Computed values

compound	symmetry	method	bulk modulus K [GPa]
AgCuZnSnTe4	I-4	MACE-MPA-0 (machine-learned potential)	40
rhombohedral ordered Hg0.4Mg0.6S	R3m	PET-OMat-S (machine-learned potential)	53
cubic Nb3Pd	Pm-3n	r²SCAN	197
monoclinic GaAl5Sb5As	Cm	PET-OMAD-S (machine-learned potential)	53
orthorhombic AgCoIn2Bi2	F222	GGA-PBEsol	75
Ca2Ru	Fm-3m	r²SCAN	41
monoclinic BiSb3Se4Te2	Pm	rVV10	35
hexagonal V4SnN2O	P-6m2	GGA-PBEsol	204